{"formula": "H2O adsorbed on Ru(10-15) precovered with 2.4 Me-amd per nm²", "case": "1.69 nm² cell, Me-amd: N,N'-dimethylacetamidinate", "xc": "optB88-vdW//rev-vdW-DF2", "remark": "the same calculation in rev-vdW-DF2 missed its lab check on clean surfaces; the clean surface's cell may differ in width", "change in adsorption energy from the clean surface (positive if weaker) [eV]": 0.18}
{"formula": "rutile GeO2", "sg": "P42/mnm", "case": "Hg on Ge's site, net spin 1 μB at charge -1 and 0 μB at charge -2", "xc": "HSE06", "remark": "such values missed their lab check", "relaxation energy (charge -1, from the geometry of charge -2) [eV]": 0.90, "Huang Rhys factor (charge -1, from the geometry of charge -2)": 13, "effective phonon energy (charge -1, along the -1/-2 configuration coordinate) [meV]": 63, "relaxation energy (charge -2, from the geometry of charge -1) [eV]": 0.98, "Huang Rhys factor (charge -2, from the geometry of charge -1)": 14, "effective phonon energy (charge -2, along the -1/-2 configuration coordinate) [meV]": 63}
{"formula": "monoclinic P21/c ZrO2 with 3.12% anion-site C doping and 3.12% of O sites vacant for charge compensation", "case": "Zr32C2O60 supercell, zero stress", "xc": "PBEsol", "remark": "not checked against measurements", "mean optical permittivity": 5.58}
{"formula": "initially bare GaN(10-10), after adsorbing 3.0 HBr per nm²", "case": "removal of one surface atom as NH3(g), 0.99 nm² cell", "xc": "RPBE//r²SCAN+rVV10", "remark": "not checked against measurements; an upper bound", "removal energy (at the easiest site found, with any ligands taken from the surface) [eV]": 4.43}
{"formula": "amorphous HfO2 with 6.7 F atoms/nm²", "case": "C atom (bonded to 3 H and Al; C-Al 1.97 Å) of intact adsorbed AlMe2Cl, θ = 0.84 nm⁻²", "xc": "PBEsol ΔSCF on r²SCAN+rVV10 geometries", "remark": "its lab check passed, but had no case like this; one small patch, and a learned potential made the glass; the surface is metastable, as it has a lower form", "core-level C 1s binding energy (from the vacuum level of the adsorbate-free surface, calibrated to one measured line) [eV]": 288.77}
{"formula": "dissociation of adsorbed HCHO into adsorbed HCO and H on Cl-precovered Mo(110) (8.9 Cl atoms per nm²)", "case": "cell cross-section 1.12 nm^2", "xc": "harmonic transition-state theory on RPBE//rev-vdW-DF2", "remark": "the layer rearranges into a higher form than its reference, and a lower one may exist", "log10 of the backward rate constant in s⁻¹ (300 °C, per site at unit coverages)": 7.5}
{"formula": "third transition state in the aqueous cleavage of the B-N bond of B(NH2)2-NHB(NH2)2 (a cluster model of boron nitride) by acid hydrolysis with H3O⁺", "case": "3 further explicit waters, etchant at 1 mol/L, associative path; at this point: H transfer", "xc": "ωB97M-V/SMD//B3LYP-D4", "B-N Wiberg bond order (bond to the leaving group)": 0.82, "intrinsic atomic orbital charge on the central B [e]": 0.81, "intrinsic atomic orbital charge on the leaving N [e]": -0.84}
{"formula": "V_O–N complex near the o-Hf0.5Zr0.5O2(100)/a-Al2O3 interface", "case": "0.7 Å into the a-Al2O3 from interface 1", "xc": "HSE06", "remark": "one site in one model; the passivant doesn't stay bonded at the defect; the defect moves or rebonds away from this site; includes a wider rearrangement of the stack; this method missed its lab check", "transition level above valence band of orthorhombic Hf0.5Zr0.5O2 (+4/+2) [eV]": 1.53}
{"formula": "reaction Ta(NH3)Cp(CO)4* → Ta(NH3)Cp(CO)3* + CO* on N-terminated ε-TaN(10-11)", "xc": "rev-vdW-DF2", "remark": "this method puts whole depositions too far uphill", "reaction energy (each species adsorbed separately) [eV]": -2.01}
{"formula": "first transition state in the aqueous oxidation of the Si-H bond of SiH(SiH3)(OH)-H (a cluster model of silicon) by H2O2", "case": "3 further explicit waters, etchant at 1 mol/L, multistep oxidation; at this point: Si-O forms and H transfer", "xc": "ωB97M-V/SMD//B3LYP-D4", "Si-H Wiberg bond order (bond to the leaving group)": 0.88, "intrinsic atomic orbital charge on the central Si [e]": 0.89, "intrinsic atomic orbital charge on the leaving H [e]": -0.20, "Si-O Wiberg bond order (forming bond)": 0.34}
{"formula": "Si(100)-(2×1) bearing one H and one OH per dimer, with the OH groups lined up along one side of the row", "case": "etch step (*Si)2(*SiH)Si(OH) + HBr(g) → (*Si)2(*SiH)SiBr + H2O(g) (HBr replacing OH), 1.18 nm^2 surface supercell", "xc": "ωB97M-V//r²SCAN+rVV10", "remark": "r2SCAN+rVV10 missed its lab check on barriers; a higher saddle may lie on the way; the saddle covers only a later part of the step; the surface is metastable, as it has a lower form", "activation barrier (from the adsorbed state) [eV]": 0.46}
{"formula": "CH3 adsorbed on an IrSi(011) slab (axes b < a < c), Si-terminated and precovered with 19.1 Ir per nm²", "case": "cell cross-section 1.57 nm^2", "xc": "rev-vdW-DF2", "remark": "this method missed its lab check on clean surfaces; an adsorbed state may be short-lived", "adsorption energy (negative if bound) [eV]": -2.64, "change in adsorption energy from the clean surface (positive if weaker) [eV]": 0.06}